Q: What does vdW-DF-cx give for the (1 0 0) facet of MoRuAl4 in Cmmm (film 4.5 angstroms in thickness) (remark: doubtful: it includes the strain energy of another functional's geometry)?
A: The surface energy per unit area is 2.0 J/m².

Q: What does HSE06 give for HfZrTiGeO8 in I-4?
A: The calculated band gap Eg is 4.9 eV.

Q: What does PBEsol give for the (110) surface of Ti2CN in P4/mmm (6.4 Å film)?
A: The surface energy per unit area is 1.6 J/m².

Task: estimate the PBE result for the (010) surface of B33 ZrNi in Cmcm (15.0 Å film).
Answer: mean NN distance 2.644 Å, slab thickness between the outermost nuclei 12.64 Å and min. internuclear distance 2.600 Å

Task: estimate the PBEsol result for an I_Te center (next to 1 Te) in BaThTe4 in C2/m (on 1 of 24 sublattice sites).
Answer: electronic density of states near the Fermi level (within about 0.4 eV) 0.143 states/eV per atom

Task: estimate the PBE+D3(BJ) result for a two-dimensional crystal of ordered W0.5Mo0.5Se2 in Cc (2 monolayers) (remark: doubtful).
Answer: ionization potential 5.0 eV

Task: estimate the revPBE result for the (0 0 1) facet of CoNiSi2 in P21 (film 8.8 angstroms in thickness) (remark: doubtful: it includes the strain energy of another functional's geometry).
Answer: surface energy per unit area 1.2 J/m²

Experiment gives ZnSe (cubic, F-43m) an electron affinity of 4.09 eV.
Task: estimate the HSE06+D3(BJ) result for the (10-10) facet of 2H-zinc monoselenide (film 14.0 angstroms in thickness).
Answer: electron affinity (EA) 3.7 eV